Calculated properties

Compound  Space group  Case  Theory  Remark  Result
α-quartz O2Si  P3221  iron replacing silicon, charge 0, spin 2, about C2 symmetry, nucleus: O with 1 Si at 1.62 Å and 1 Fe at 1.74 Å, 1.74 Å from the atom with the most spin, mean of 2 alike  DD-PBE0 on HSE06 geometries  -  a_iso(¹⁷O) -17.4 MHz; axial component of the ¹⁷O hyperfine tensor, (A∥ − A_iso)/2 5.91 MHz; ¹⁷O nuclear quadrupole coupling e²Qq/h -5.23 MHz; local spin population from Voronoi analysis 0.045 electrons
*RuH(PF3)3 → *Ru(PF3)3 + *H over Ru(0001)  -  -  rev-vdW-DF2  -  Ru-H bond length in the transition state (breaking bond) 2.39 angstrom; TS imaginary mode frequency with a frozen slab (absolute value) 44 cm-1; net charge on the adsorbate at the saddle point (Bader partitioning) -0.44 e; ZPVE correction to the forward barrier height -0.03 eV
Li–Si pair (neutral atoms, isolated)  -  most stable electronic state found, E = 0 for the dissociated atoms  scalar-relativistic CCSD(T)  not checked against measurements  energy relative to the separated atoms at R = 1.2 Å 8.455 eV; energy relative to the separated atoms at R = 1.3 Å 6.107 eV; energy relative to the separated atoms at R = 1.4 Å 4.336 eV; energy relative to the separated atoms at R = 1.5 Å 2.671 eV; energy relative to the separated atoms at R = 1.6 Å 1.296 eV; energy relative to the separated atoms at R = 1.8 Å -0.476 eV
WS2 monolayer on a polar single-layer CuGaP2Se6 substrate  -  2×2-on-1×1 interface, polar layer strained to the common lattice, with both its dipole and its Cu side facing away from WS2  HSE06-D3(BJ) on r2SCAN+rVV10 geometries  not checked against measurements  V(top vacuum) − V(bottom vacuum) -0.353 V
SnI + Cl⁺ + 2e⁻ channel in the electron ionization of gas-phase SnClI  -  -  B2GP-PLYP-D3(BJ)//ωB97X-D3(BJ)  not checked against measurements  0 K thermochemical limit for the reaction 16.69 eV
bixbyite In2O3  Ia-3  P on O's site, net spin 1 μB at charge +4 and 0 μB at charge +3  r2SCAN  it has rearranged away from the named sites; one charge is never the lowest (negative U)  configuration-coordinate difference ΔQ between the q = +4 and q = +3 equilibrium geometries 4.60 amu^½ Å; ΔR_max between charge states +4 and +3 0.37 angstrom
WOI2_ads → WI2_ads + O_ads on silicon-terminated tetragonal WSi2(112)  -  -  optB88-vdW//rev-vdW-DF2  this method puts whole depositions too far uphill; the surface itself rearranges  ΔE_rxn (species adsorbed separately) -0.41 eV
an adlayer of (CH3)3CN on Si-terminated TaSi2(10-12)  -  1.53 nm² cell  rev-vdW-DF2  -  work function Φ at 0.7 nm⁻² 4.51 eV; average QTAIM (Bader) charge per adsorbate at 0.7 nm⁻² -1.30 e; work function Φ at 1.3 nm⁻² 4.10 eV; average QTAIM (Bader) charge per adsorbate at 1.3 nm⁻² -1.31 e; work function Φ at 2.0 nm⁻² 3.89 eV; average QTAIM (Bader) charge per adsorbate at 2.0 nm⁻² -1.34 e
gaseous Cu(nacnac)(CO)  -  nacnac: N,N'-dimethyl-2,4-pentanediiminato  PBE0-D3(BJ)  -  distance from the central Cu to the ligand N atom 1.914 angstrom; distance from the central Cu to the ligand C atom 1.768 angstrom; IAO charge on the central Cu 0.84 e; net Bader charge on the Cu center 0.70 e
hydrogen at the coincidence-lattice interface between Rh(111) and the N-terminated (000-1) face of wurtzite-structure AlN  -  lowest-energy site, one solute atom per 0.75 nm², 4:3 surface unit cell match, twist angle 30°, AlN strain -0.1% and -0.1%  r2SCAN  an idealized interface, with no sites tried inside the AlN  nearest N neighbor distance of the H solute 1.06 angstrom; net Bader charge of the H solute 0.28 e; Voronoi volume V_V of solute H 8.5 Å³
non-crystalline In–Ga–Zn oxide with [In]:[Ga]:[Zn] = 1:3:2  -  In atom (with a share of the trapped electrons; neighbours O at 2.07, 2.11, 2.14 and 2.50 Å; nearest metal Ga at 2.78 Å; 1.57 Å from the defect) at an O vacancy (charge 0; the missing O was bonded to 2 In and 1 Ga; nearest metals In at 1.6 Å, Ga at 1.9 Å, In at 2.0 Å, Ga at 3.2 Å and Ga at 3.2 Å)  r2SCAN ΔSCF  not checked against measurements; a learned potential made the glass  In 3d core-level shift (CLS) from the mean In binding energy in the pristine film -0.20 eV
Mo (110), bare  -  reaction Ru(EtCp)2 → Ru(EtCp)* + EtCp* (Ru(EtCp)2 = bis(ethylcyclopentadienyl)ruthenium) at a full inhibitor layer of bis(dimethylamino)dimethylsilane (bound by SiMe2(NMe2)2 → SiC6H17N2* + ½ H2; 2.0 per nm²), A = 1.54 nm², P = 10 Pa  transition-state theory on rev-vdW-DF2//r2SCAN+rVV10  not checked against measurements; from a constrained structure, not a true saddle; the inhibitors move aside, over an unknown barrier; with estimated vibrations  log10 of the surface reaction rate constant relative to the adsorbed state, k in s⁻¹, T = 250 °C 1.4
InGaZnO4 (amorphous)  -  Ga atom (bonded to 4 O; 2.99 Å from the defect) at an O vacancy holding one H (charge +1; as H on metal; the missing O was bonded to 3 In and 1 Zn; nearest metals Zn at 2.1 Å, In at 2.1 Å, In at 2.6 Å, In at 2.8 Å and Ga at 3.0 Å)  LAK on r2SCAN geometries  such values missed their lab check; a learned potential made the glass; the structure isn't a minimum in HSE06  ⁷¹Ga C_Q -15.9 MHz
wurtzite BeO doped with 33.3% Zn on the cation sites  -  σ = 0, single SQS configuration, Be32Zn16O48  HSE06  not checked against measurements  k_t^2 1.0 %
otherwise H-covered Ge(001)-2×1, with its top layer of Si  -  band of the Si-H stretch of SiH2 bonded to two Ge (the lower in wavenumber of 2 such; one mode per cell) at the reacting site before the step Cl* + H* → HCl(g) (with both atoms from the first of two neighbouring top atoms that aren't dimerised (SiH-Cl and SiH-H); each site atom also has an outer H), 2.6 nm² cell  PBEsol  not checked against measurements  infrared intensity per cell for polarization perpendicular to the surface 4.2 km/mol
gas-phase reaction SnMe2(NMe2)2 → SnMe(NMe2)2 + Me  -  -  ωB97M(2)//PBE0-D3(BJ)  -  bond dissociation enthalpy at 298 K 278.7 kJ mol⁻¹
oxidation of the Ge–H bond in the germanium cluster model GeH(GeH3)2-H by HO2⁻ in water  -  1 further explicit water, etchant at 1 mol/L, one-step oxidation  LC-ωPBE-D3(BJ)/SMD//B3LYP-D4  this method missed its lab check; with so few waters the separated reactants lie too high, so the etchant seems too reactive  ΔG of the reactant complex vs. separated reactants (25 °C) 29.6 kJ mol⁻¹; relative free energy of the TS (Ge-H and O-O cleavage with Ge-O and H-O formation, separated reactants = 0, 25 °C) 151.4 kJ mol⁻¹; ΔG_PC relative to isolated reactants (T = 25 °C) -333.1 kJ mol⁻¹
the gas-phase dissociative ionization e⁻ + RuO2Br → RuO2⁺ + Br + 2 e⁻  -  -  PBE0-D3(BJ)//ωB97X-D3(BJ)  not checked against measurements  0 K thermochemical limit for the reaction 12.77 eV
sixth transition state in the aqueous cleavage of the Si-N bond of Si(NH2)3-N(SiH3)2 (a cluster model of silicon nitride) by HF with acetic acid  -  3 further explicit waters, etchant at 1 mol/L, its parts already together, associative path; at this point: Si-N breaks  ωB97M-V/SMD//B3LYP-D4  -  Wiberg bond index of the Si–N bond to the leaving group 0.20; IAO partial charge of the central Si 1.79 e; IAO charge on the leaving N -1.14 e
Pd  Fm-3m  [110] tensile deformation with full transverse and shear relaxation  r2SCAN  a lower, probably false magnetic state was set aside; run without spin, though a magnetic state lies lower at the highest stress  true stress at 1% tensile strain 1.03 GPa; true stress at 2.5% tensile strain 2.08 GPa; true stress at 3.8% tensile strain 2.52 GPa; true stress at 4.4% tensile strain 2.62 GPa; true stress at 5% tensile strain 2.70 GPa; true stress at 7.5% tensile strain 3.35 GPa
bare (111)-oriented aluminum surface  -  surface Al atom (bonded to 6 Al, and to Cl of the adsorbate; 0.3 Å above the adsorbate-free surface's top heavy atom) beside the adsorbed product of the step MoO2Cl2 → MoO2Cl* + Cl*, surface coverage 0.91 nm⁻²  r2SCAN+rVV10  not fully relaxed in its magnetic state; the product may have lower forms  d_min(Al–Al) 2.80 angstrom; longest Al–Al bond 2.93 angstrom; d(Al–Cl_ads) 2.21 angstrom
pristine MgO(100)  -  surface O atom (bonded to 5 Mg, and to Si of the adsorbate; 0.1 Å above the adsorbate-free surface's top heavy atom) beside reacted trisilylamine (rearranged), surface coverage 0.71 nm⁻²  r2SCAN+rVV10  other products may be lower  minimum bond distance r_min(O–Mg) 2.13 angstrom; largest bond length d(O–Mg) 2.22 angstrom; d(O–Si_ads) 1.93 angstrom
gaseous InC4H13N2 in the saturated vapor over solid In2(C2H7N2)2(Me)4 (C2H7N2 has SMILES CN(C)[NH-])  -  molecular crystal, P-1, Z = 1 per primitive cell, hypothetical packing taken from the Ga analogue  r2SCAN+rVV10//rev-vdW-DF2  the same calculation in rev-vdW-DF2 missed its lab check on differences between like compounds; melting and decomposition are ignored; the real compound may be bridged, and far less volatile  mole fraction x at the 1 Torr vapor-pressure temperature 3.2e-08
a free-standing (001) film of 6 cation layers cut from monoclinic (P21/c) HfO2  -  at -3% biaxial strain, bare  HSE06 on r2SCAN+rVV10 geometries  not checked against measurements; the k-mesh can miss a band edge  electron affinity from the bulk CBM, averaged over both surfaces 3.03 eV
AlCl3 adsorbed on a clean amorphous Al2O3 surface  -  molecular adsorbate, areal density 0.90 nm⁻²  r2SCAN+rVV10  not checked against measurements; partly dissociated, with a bond stretched by over 18%; one small patch, and a learned potential made the glass; a bond of the surface opens  E_ads (vs. ½ Al2Cl6) -2.82 eV
polar orthorhombic (Pca21) ZrO2 with Cd on 6.25% of the cation sites and compensating vacancies on 3.12% of the O sites  -  stress-free, one quasi-random Zr30Cd2O62 cell  HSE06  not checked against measurements  calculated band gap E_g (counting any defect levels) 4.7 eV
single O atom on freestanding graphene with one C monovacancy  -  -  rev-vdW-DF2 on r2SCAN+rVV10 geometries  r2SCAN+rVV10 missed the one such barrier measured; the top is no saddle, but the path's highest minimum; partly strain, at r2SCAN+rVV10's lattice constant  energy of the penetration transition state with respect to the isolated atom -7.89 eV; energy relative to ½ O2 (at the transition state for passing through) -4.83 eV; energy relative to an adatom on the pristine sheet (at the transition state for passing through) -5.71 eV
Sr–Sb pair (neutral atoms, isolated)  -  most stable electronic state found, E = 0 for the dissociated atoms  scalar-relativistic Hartree-Fock  not checked against measurements  energy relative to the separated atoms at R = 2.2 Å 4.573 eV; energy relative to the separated atoms at R = 2.4 Å 2.566 eV; energy relative to the separated atoms at R = 2.6 Å 1.187 eV; energy relative to the separated atoms at R = 2.8 Å 0.225 eV
3C-SiC  F-43m  vacancy of C next to a vacancy of C, in its lowest form at each charge  DD-r2SCAN  not checked against measurements  (+1/+2) double donor level above the valence band 1.48 eV; rate of change with pressure of E_T − E_V for the (+2/+1) level -4 meV/GPa; shift per unit pressure of the (+2/+1) trap depth measured from the conduction band edge, E_C − E_T 2 meV/GPa
Cu (111), bare  -  reaction Ru(EtCp)2 → C14H17Ru* + H* (by C-H scission; Ru(EtCp)2 = bis(ethylcyclopentadienyl)ruthenium) at a full inhibitor layer of hexafluoroacetylacetone (enol) (bound by Hhfac → C5HO2F6* + ½ H2; 2.7 per nm²), simulation cell cross-section 1.48 nm²  r2SCAN+rVV10  the inhibitors move aside, over an unknown barrier  TS bond length of the reacting C–H pair 1.78 angstrom; TS bond length of the reacting H–Cu pair 1.56 angstrom; TS bond length of the reacting C–Cu pair 2.16 angstrom
gaseous Nb(NtBu)H  -  name: (tert-butylimido)hydridoniobium  r2SCAN-D4//ωB97X-D3(BJ)  the singlet is spin-contaminated, so the true gap is probably about twice this  E_el(S = 0) − E_el(S = 1) 0.21 eV
Be/Si co-substituted wurtzite AlN with cation-site fractions of 16.7% Be and 16.7% Si  -  σ = 0, single SQS configuration, Al32Be8Si8N48  r2SCAN+rVV10  -  mass per unit volume 3.255 g/cm³; effective polar phonon wavenumber perpendicular to c 646 cm-1; effective polar phonon frequency along the c axis 615 cm-1